Calculated properties

B4 ZnO, vacancy–H defect pair (V_Zn–Hᵢ), charge -1, atom: O with 1 H at 0.98 Å and 3 Zn at 2.03 to 2.04 Å, 1.0 Å from the defect
functional: r2SCAN
ground-state Bader charge of O: -1.31 e
defect-induced change in the Bader charge on oxygen: -0.04 e

diamond cubic Si, B–Si defect pair (B_Si–Siᵢ), charge 0, spin 1/2, about Cs symmetry, nucleus: Si with 4 Si at 2.32 to 2.38 Å, 4.58 Å from the atom with the most spin
functional: PBEsol on HSE06 geometries
remark: this charge is never the stable one
∫(ρ↑ − ρ↓) dV over the atom's Voronoi cell: 0.034 electrons

AlCl adsorbed on α-cristobalite SiO2(101) with 4.9 single silanols per nm², coverage 0.61 per nm², intact
functional: r²SCAN+rVV10
remark: this method missed its lab check; at best metastable, as a reacted form is lower in r2SCAN+rVV10
binding energy to the surface (negative if bound): -0.74 eV

gaseous AlCl(AsH3), name: (arsine)chloroaluminium
functional: ωB97M-V//ωB97X-D3(BJ)
remark: not checked against measurements
IE_v: 8.56 eV
adiabatic ionization potential: 7.84 eV
electron affinity (adiabatic): 0.06 eV
vertical detachment energy of the anion: 0.39 eV